Calculated properties

Calculations on interstitial Au in 4H-SiC (space group P63mc) (4H polytype, charge +2, spin 1/2, about Cs symmetry, nucleus: C with 4 Si at 1.86 to 1.89 Å, 2.85 Å from the atom with the most spin, mean of 2 alike) with PBEsol on HSE06 geometries yield an isotropic ¹³C hyperfine coupling constant of 8.28 MHz, an anisotropic ¹³C HFC A_aniso (A∥ = A_iso + 2A_aniso) of 5.33 MHz and a net spin within the atom's Voronoi cell of 0.049 electrons.

Calculations on a vacancy–Al defect pair (Va_C–Al_C) in cubic C (space group No. 227) (charge 0, spin 1/2, about Cs symmetry, nucleus: C with 4 C at 1.53 to 1.54 Å, 2.45 Å from the atom with the most spin, mean of 4 alike) with PBEsol on HSE06 geometries yield an isotropic ¹³C hyperfine coupling constant of 6.59 MHz, an anisotropic ¹³C HFC A_aniso (A∥ = A_iso + 2A_aniso) of 1.86 MHz and a net spin within the atom's Voronoi cell of 0.013 electrons.